We ran r²SCAN on a neutral Zn-on-N antisite (site 5 of 6) in ZnAl6SiN8 (Pm) (32-atom cell, from the pure elements) (remark: doubtful: it includes the strain energy of another functional's geometry) and found that its formation energy is 9.93 eV.

We ran PW91 on a (110) film of In (about 13 Å thick) and found that its work function is 3.82 eV.

We ran PBEsol on a neutral Cu antisite on the Zr site in AgCu₄Zr (F4̄3m) (24-atom supercell) and found that its mean outward shift of the defect site's first shell of neighbours is -0.026 Å and its largest shift of a host atom is 0.030 Å.

When β-AlGaO₃ is calculated with PBE, the shortest distance between two atoms is 1.776 Å.

We ran GFN1-xTB (tight binding) on a neutral Si antisite on the Sn site in Ge₄Si₃Sn (R3m) (32-atom supercell) and found that its density of states within about 0.4 eV of the Fermi level is 0.074 states/eV per atom.

We ran PBEsol on the (001) surface of rock-salt TiN (Fm-3m) (10.6 Å film) and found that its work function is 3.01 eV. As measured, TiN (Fm-3m) has a work function of 4.7 eV.

When a NiPtRu₂(010) slab (Cm) (t_film = 8.0 Å) is calculated with PBE, the work function is 4.46 eV.

When Cd substituting for Al in AlN₅Sc₄ (R3̄m) (1 of 4 replaced) is calculated with MS2 (remark: doubtful: it includes the strain energy of another functional's geometry), the substitution energy is 5.34 eV.

We ran PBEsol on an AlSi₂Y₂(100) slab (Immm) (t_film = 6.1 Å) and found that its density of states within about 0.2 eV of the Fermi level is 0.724 states/eV per atom.

When a GeSi₃(112̄0) slab (R3m) (film thickness: 7.8 Å, termination: H) is calculated with HSE06@PBE, the calculated smallest direct gap is 1.824 eV.

When the (100) surface of HfO2 (P42/nmc) (7.1 Å film) is calculated with MACE-MPA-0+D3(BJ) (machine-learned potential), the surface energy is 1.39 J/m2.

When a neutral Zr vacancy in A15 Zr3Sn (Pm-3n) (32-atom cell) is calculated with PBE, the density of states within about 0.4 eV of the Fermi level is 1.198 states/eV per atom.